DFT results

[transition-state theory on RPBE//r²SCAN+rVV10] α-cristobalite SiO2(101) with single silanols (one OH per surface Si) at 4.9 per nm², reaction O-WF5* + N2H4 → O-WF4(NHNH2)* + HF (co-reactant's ligand exchange; following O-H* + WF6 → O-WF5* + HF; the grafted W is bonded to one O of the surface), surface supercell of 1.63 nm² (remark: r2SCAN+rVV10 missed its lab check on barriers; a higher saddle may lie on the way; a lower path may exist): log10 of the rate of crossing the barrier in s⁻¹ (from the gas at 1 Torr, per free site, 100 °C) = -27.0, log10 of the rate of crossing the barrier in s⁻¹ (from the gas at 1 Torr, per free site, 200 °C) = -21.8, log10 of the rate of crossing the barrier in s⁻¹ (from the gas at 1 Torr, per free site, 300 °C) = -18.4, log10 of the rate of crossing the barrier in s⁻¹ (from the gas at 1 Torr, per free site, 400 °C) = -15.9